| Crystal | Space group | System | observed | Theory | Remark | Result |
|---|---|---|---|---|---|---|
| TiVTe4 | P2/m, No. 10 | - | - | LDA (VWN) | - | density of states within about 0.2 eV of the Fermi level 0.708 states/eV per atom; spin polarisation near the Fermi level 26.24 %; largest spin moment on one atom 0.863 μB |
| Ba2IrO4 | I4/mmm | (001) surface, 13.1 Å film | - | DFT (r2SCAN) | - | density of states within about 0.2 eV of the Fermi level 0.499 states/eV per atom |
| Te | Pm-3m, No. 221 | - | - | DFT (LDA) | - | density of states within about 0.2 eV of the Fermi level 0.579 states/eV per atom; mean Fermi velocity 15.56 10⁵ m/s |
| (001)-oriented NaCl-type LuBi surface | - | film 9.3 angstroms in thickness | - | revPBE | doubtful | density of states within about 0.2 eV of the Fermi level 0.128 states/eV per atom |
| ZnSiCS | R3m, No. 160 | freestanding sheet, 2 layers thick | - | vdW-DF-C09 | - | density of states within about 0.2 eV of the Fermi level 0.218 states/eV per atom |
| TiWSi4 | Amm2 | (010) surface, 8.4 Å film | - | DFT-PBEsol | - | density of states within about 0.2 eV of the Fermi level 0.607 states/eV per atom |
| Fe2O3 | R-3c, No. 167 | - | Fe2O3 (α, R-3c): ordered moment = 4.9 μB (for Fe) | DFT (r2SCAN) | - | density of states within about 0.2 eV of the Fermi level 0.914 states/eV per atom; spin polarisation near the Fermi level -33.52 %; largest spin moment on one atom 3.037 μB |
| beta-tin Si | I41/amd | - | - | DFT-PBEsol | - | density of states within about 0.2 eV of the Fermi level 0.352 states/eV per atom; mean Fermi velocity 12.63 10⁵ m/s |
| TaN | - | (10-10)-cut slab, ≈8-Å-thick layer | - | WC | - | density of states within about 0.2 eV of the Fermi level 0.383 states/eV per atom |
| (010)-oriented CoTe2 surface | Pnnm, No. 58 | film 9.3 angstroms in thickness | - | DFT-PBEsol | - | density of states within about 0.2 eV of the Fermi level 0.660 states/eV per atom |
| (11-20)-oriented LiPt surface | P-6m2, No. 187 | film 6.9 angstroms in thickness | - | DFT-PBEsol | doubtful | density of states within about 0.2 eV of the Fermi level 0.500 states/eV per atom |
| (111)-oriented fcc Co surface | - | film 12.0 angstroms in thickness | - | PW91 | - | density of states within about 0.2 eV of the Fermi level 0.921 states/eV per atom; spin polarisation near the Fermi level -66.67 %; largest spin moment on one atom 1.733 μB |
| (100)-oriented Re3Ir surface | I4/mmm, No. 139 | film 7.7 angstroms in thickness | - | DFT-PBEsol | - | density of states within about 0.2 eV of the Fermi level 1.019 states/eV per atom |
| 2H-LaBr2 | P6_3/mmc, No. 194 | - | - | PBE+D3 | - | density of states within about 0.2 eV of the Fermi level 1.444 states/eV per atom |
| (100)-oriented TiVO4 surface | P-42_1m, No. 113 | film 6.8 angstroms in thickness | - | vdW-DF-cx | doubtful | density of states within about 0.2 eV of the Fermi level 0.292 states/eV per atom; spin polarisation near the Fermi level 70.92 % |
| Mo | - | - | - | PBE+rVV10L | - | density of states within about 0.2 eV of the Fermi level 0.623 states/eV per atom; mean Fermi velocity 7.864 10⁵ m/s |